Computed values

Within r2SCAN on HSE06 geometries, C_O-Ti_Zr in monoclinic ZrO2 (defect charge -1, S = 1/2, O position (4 × Zr, d_avg = 2.21 Å), ~C1 point symmetry) (remark: this charge is never the stable one) is found to have a net spin on all the C atoms of 0.69 electrons, a net spin on all the O atoms of 0.21 electrons, a net spin on all the Ti atoms of -0.02 electrons and a net spin on all the Zr atoms of 0.12 electrons.
Within rev-vdW-DF2//r2SCAN+rVV10, the etch step (*O)SiF3 + CF3(g) → *O• + SiF3(CF3)(g) (CF3• breaking the last Si-O back bond, from the Si side; once the site has reacted with 1 HF) on amorphous SiO2 with 4.1×10¹⁴ F atoms/cm² (bonded neighbors of one Si in the initial state: F (1.56 Å), F (1.56 Å), F (1.57 Å), O (1.60 Å), lateral cell area 1.45 nm²) (remark: r2SCAN+rVV10 missed its lab check on barriers; one patch of a glass that a learned potential made; one site of one small amorphous model; semilocal DFT tends to lower or remove radicals' barriers; the surface is metastable, as it has a lower form) is found to have an activation barrier (from the adsorbed state) of 2.58 eV, a transition-state energy (relative to the separated reactants) of 2.31 eV, a reverse barrier (from the adsorbed products) of 0.07 eV and an overall barrier (largest rise from any state to a later one, desorption included) of 2.67 eV.